Q³ α-cristobalite SiO₂(101) surface (4.9 SiOH nm⁻²), band of the symmetric N-H stretch of NH2 bonded to Hf (one mode per cell) at the reacting site after the step O-HfI3* + NH3 → O-HfI2(NH2)* + HI (earlier: HfI4 binds at O-H and loses I as HI), cell covering 1.6 square nanometres
functional: GGA-PBEsol
remark: another conformer than in r2SCAN+rVV10; the product may have lower forms
average length of the bonds undergoing the stretching vibration: 1.025 Å